Calculated properties

- monoclinic gallium oxide, Zn dopant on a Ga site adjacent to a Fe dopant on a Ga site, net charge +1, electron spin 3/2, host Ga sites with 4 bonds to O averaging 1.84 Å and 6 averaging 2.00 Å, symmetry close to C1: HSE06 (remark: the ground state is unsure) total spin population on the Fe atoms 2.76 electrons, total spin population on the Ga atoms 0.03 electrons, total spin population on the O atoms 0.21 electrons, total spin population on the Zn atoms 0.01 electrons
- wurtzite gallium nitride (space group P63mc), O dopant on a N site adjacent to a Fe dopant on a Ga site, charge state +1, total spin 5/2, point group approx. Cs: HSE06 total spin population on the Fe atoms 4.15 electrons, total spin population on the Ga atoms 0.10 electrons, total spin population on the N atoms 0.65 electrons, total spin population on the O atoms 0.10 electrons